Simulation summary

Compound & Space group & Theory & Result \\
\hline
AgPd2S3 & P-3m1, trigonal & r²SCAN & root mean square atomic displacement (Ag, ∥ c, 298 K) 0.108 Å; root-mean-square displacement of silver perpendicular to the c axis at 298 K 0.144 Å; root mean square atomic displacement (Pd, ∥ c, 298 K) 0.111 Å; root-mean-square displacement of palladium perpendicular to the c axis at 298 K 0.086 Å; root mean square atomic displacement (S, ∥ c, 298 K) 0.118 Å; root-mean-square displacement of sulfur perpendicular to the c axis at 298 K 0.100 Å \\
CsBa2SnS4Cl & I4/mcm, tetragonal & r²SCAN+rVV10 & root mean square atomic displacement (S, ∥ c, 298 K) 0.109 Å; root-mean-square displacement of sulfur perpendicular to the c axis at 298 K 0.128 Å; root mean square atomic displacement (Cl, ∥ c, 298 K) 0.133 Å; root-mean-square displacement of chlorine perpendicular to the c axis at 298 K 0.124 Å \\
α-cadmium chromate & - & r²SCAN & Cd rms displacement from equilibrium along a, ⟨u_a²⟩^(1/2), at 298 K 0.104 Å; rms displacement of Cd along the b axis at 298 K 0.110 Å; root mean square atomic displacement (Cd, ∥ c, 298 K) 0.090 Å; Cr rms displacement from equilibrium along a, ⟨u_a²⟩^(1/2), at 298 K 0.080 Å; rms displacement of Cr along the b axis at 298 K 0.092 Å; root mean square atomic displacement (Cr, ∥ c, 298 K) 0.098 Å \\
vanadium pentoxide (V2O5) & Pnma, orthorhombic & r²SCAN+rVV10 & V rms displacement from equilibrium along a, ⟨u_a²⟩^(1/2), at 298 K 0.079 Å; rms displacement of V along the b axis at 298 K 0.070 Å; root mean square atomic displacement (V, ∥ c, 298 K) 0.096 Å; O rms displacement from equilibrium along a, ⟨u_a²⟩^(1/2), at 298 K 0.109 Å; rms displacement of O along the b axis at 298 K 0.107 Å; root mean square atomic displacement (O, ∥ c, 298 K) 0.117 Å \\
LaO & Fddd & r²SCAN+rVV10 & La rms displacement from equilibrium along a, ⟨u_a²⟩^(1/2), at 298 K 0.091 Å; rms displacement of La along the b axis at 298 K 0.088 Å; root mean square atomic displacement (La, ∥ c, 298 K) 0.088 Å; O rms displacement from equilibrium along a, ⟨u_a²⟩^(1/2), at 298 K 0.097 Å; rms displacement of O along the b axis at 298 K 0.105 Å; root mean square atomic displacement (O, ∥ c, 298 K) 0.097 Å \\
Rb2KHoF6 & P21/c, monoclinic & r²SCAN & Ho rms displacement from equilibrium along a, ⟨u_a²⟩^(1/2), at 298 K 0.113 Å; rms displacement of Ho along the b axis at 298 K 0.109 Å; root mean square atomic displacement (Ho, ∥ c, 298 K) 0.113 Å; F rms displacement from equilibrium along a, ⟨u_a²⟩^(1/2), at 298 K 0.184 Å; rms displacement of F along the b axis at 298 K 0.183 Å; root mean square atomic displacement (F, ∥ c, 298 K) 0.191 Å \\
Ba3Nb16O23 & Cmmm, orthorhombic & r²SCAN & O rms displacement from equilibrium along a, ⟨u_a²⟩^(1/2), at 298 K 0.070 Å; rms displacement of O along the b axis at 298 K 0.072 Å; root mean square atomic displacement (O, ∥ c, 298 K) 0.072 Å \\
Ag2Cu2TiS4 & I-42m & r²SCAN & root mean square atomic displacement (Ag, ∥ c, 298 K) 0.110 Å; root-mean-square displacement of silver perpendicular to the c axis at 298 K 0.187 Å; root mean square atomic displacement (Cu, ∥ c, 298 K) 0.154 Å; root-mean-square displacement of copper perpendicular to the c axis at 298 K 0.116 Å; root mean square atomic displacement (Ti, ∥ c, 298 K) 0.091 Å; root-mean-square displacement of titanium perpendicular to the c axis at 298 K 0.081 Å \\
α-IrSn4 & - & r²SCAN & root mean square atomic displacement (Ir, ∥ c, 298 K) 0.066 Å; root-mean-square displacement of iridium perpendicular to the c axis at 298 K 0.071 Å; root mean square atomic displacement (Sn, ∥ c, 298 K) 0.085 Å; root-mean-square displacement of tin perpendicular to the c axis at 298 K 0.088 Å \\
CuMnO2 & C2/m & r²SCAN+U & O rms displacement from equilibrium along a, ⟨u_a²⟩^(1/2), at 298 K 0.093 Å; rms displacement of O along the b axis at 298 K 0.076 Å; root mean square atomic displacement (O, ∥ c, 298 K) 0.071 Å \\
Sr2Ca(BO3)2 & C2/m & r²SCAN & B rms displacement from equilibrium along a, ⟨u_a²⟩^(1/2), at 298 K 0.073 Å; rms displacement of B along the b axis at 298 K 0.077 Å; root mean square atomic displacement (B, ∥ c, 298 K) 0.082 Å; O rms displacement from equilibrium along a, ⟨u_a²⟩^(1/2), at 298 K 0.089 Å; rms displacement of O along the b axis at 298 K 0.091 Å; root mean square atomic displacement (O, ∥ c, 298 K) 0.111 Å \\
Fe2AlB2 & Cmmm, orthorhombic & r²SCAN & B rms displacement from equilibrium along a, ⟨u_a²⟩^(1/2), at 298 K 0.057 Å; rms displacement of B along the b axis at 298 K 0.064 Å; root mean square atomic displacement (B, ∥ c, 298 K) 0.065 Å \\